According to r²SCAN+U, CsTlFeCrVO5(PO4) (space group C2/m, No. 12) has a B_0 of 37 GPa. At the r²SCAN+U level, Fe3V2O8 (space group P-1, No. 2) shows a B_0 of 194 GPa. According to r²SCAN, Mg8GeSi3O16 (space group Cm) has a B_0 of 169 GPa. At the r²SCAN level, RhPS (space group Pca2_1, No. 29) shows a B_0 of 170 GPa. At the GGA-PBEsol level, Hf3Ti2Co2Pd13 (space group P4/mmm) shows a B_0 of 205 GPa. According to r²SCAN+rVV10, Ca2RuO3(OH)3 (space group R3) has a B_0 of 64 GPa. According to r²SCAN, Na3Pd2AuSe4 (space group Cm, No. 8) has a B_0 of 28 GPa. According to GGA-PBEsol, Ti3CrGe8 (space group C222) has a B_0 of 121 GPa. At the r²SCAN level, WPt3 (space group I4/mmm, No. 139) shows a B_0 of 309 GPa. According to r²SCAN+U, Fe2V2O7 (space group Fdd2, No. 43) has a B_0 of 67 GPa. According to r²SCAN+U, MnO (space group Pca21) has a B_0 of 113 GPa. In the lab, MnO (Fm-3m) shows a bulk modulus of 154 GPa (polycrystal, 298 K). According to r²SCAN+rVV10, CsGaO2 (space group I-42d, No. 122) has a B_0 of 77 GPa.